Crystal & Space group & Case & Theory & Result \\
\hline
hexagonal Y$_{2}$O$_{3}$ & P$\bar{3}$m1 & ε$_{biax}$ = +2% in the (11$\bar{2}$0) plane & DFT (PBE) & energy relative to the unstrained structure 6.226 meV per atom; average in-plane stress (σ$_{xx}$ + σ$_{yy}$)/2 (tensile > 0) 3.747 GPa \\
Zn$_{3}$Cd$_{4}$MgO$_{8}$ & Pm & -2.4% uniaxial strain parallel to [001] & SevenNet-0 (machine-learned potential) & energy relative to the unstrained structure 1.962 meV per atom; uniaxial stress (tension positive) -1.762 GPa \\
GeSi$_{2}$ & Cm & ε$_{biax}$ = -0.75% in the (001) plane & GFN1-xTB (tight binding) & energy relative to the unstrained structure 1.095 meV per atom; average in-plane stress (σ$_{xx}$ + σ$_{yy}$)/2 (tensile > 0) -1.025 GPa \\
ordered Mg$_{0.5}$Cd$_{0.5}$S & P3m1 & +1% strain along [1$\bar{1}$00], no Poisson relaxation & DFT (PBE) & energy relative to the unstrained structure 0.458 meV per atom; uniaxial stress (tension positive) 0.800 GPa \\